Computed values

Pb3SSeSnTe2 in Pm, Pm-type order, 20% pairs of dissimilar atoms; r2SCAN+rVV10 (remark: doubtful: it includes the strain energy of another functional's geometry); energy relative to the Pm ordering with 40% unlike pairs -2.260 meV/atom